First-principles data

When In<sub>5</sub>AlN<sub>3</sub>P<sub>3</sub> (space group P3m1, no. 156) is calculated with DFT (PBEsol), the density of states within about 0.4 eV of the Fermi energy is 0.068 states/eV per atom.